Simulation summary

| formula | space group | method | remark | result |
|---|---|---|---|---|
| FeGeS2 | C222 | r2SCAN+rVV10 | - | net magnetic moment μ 0.0 Bohr magnetons per atom |
| cubic Ac2NiMnO6 | Fm-3m, #225 | r2SCAN+U | - | mass density 9.10 g cm⁻³; formation energy with respect to competing phases -47 meV per atom |
| trigonal Ru34SiO2 | P-3m1, #164 | r2SCAN meta-GGA | - | net magnetic moment μ 0.0 Bohr magnetons per atom |
| Ba3Y2P4 | R3 | r2SCAN meta-GGA | - | net magnetic moment μ 0.0 Bohr magnetons per atom |
| Mn2AlSn3Si3 | I4/mmm | r2SCAN meta-GGA | - | site magnetic moment (max.) 1.13 μ_B; μ_0M_s 0.00 T; magnitude of the spin polarization at the Fermi level 0.00 %; energetic preference for ferromagnetism over the lowest-lying alternative ordering -88 meV per magnetic atom |
| trigonal ScZn2Ge3 | P3m1, #156 | r2SCAN meta-GGA | - | volume 19 A^3/atom |
| (0001) trigonal BaSb2O6 surface | P-31m, #162 | r2SCAN meta-GGA | - | ionization potential (IP) 4.6 eV |
| Bi2IrO5 | C2/c | r2SCAN+rVV10 | the magnetic order is undecided | net magnetic moment μ 0.0 Bohr magnetons per atom |
| monoclinic NiIn2O5 | P2_1/c, #14 | r2SCAN+U | - | net magnetic moment μ 0.0 Bohr magnetons per atom |
| rhombohedral CrWN2 | R-3m, #166 | r2SCAN meta-GGA | - | net magnetic moment μ 0.1 Bohr magnetons per atom |
| (1 0 0) monoclinic In2GeSe4 surface | C2/m, #12 | r2SCAN+rVV10 | - | ionization potential (IP) 5.2 eV |
| trigonal Sb4As2Te3 | P3m1, #156 | r2SCAN+rVV10 | - | volume 29 A^3/atom |